First-principles data

r²SCAN gives rhombohedral ordered RuGe$_{0.25}$Si$_{0.75}$ [R3] (-1.5% biaxial strain in the (0001) plane) a strain normal to the (0001) plane of 0.973 %.
PBE gives cubic NiPtSi [F$\bar{4}$3m] (at 5 GPa) a density of states within about 0.2 eV of the Fermi level of 0.613 states/eV per atom and a mean Fermi velocity of 6.620 10⁵ m/s.
r²SCAN gives orthorhombic CrMnLi$_{2}$F$_{7}$ [Imma] a largest spin moment on one atom of 4.600 μB.
PBEsol gives a nanosheet of GaTe (+1.2% biaxial strain in its plane) an ionization energy of 5.30 eV.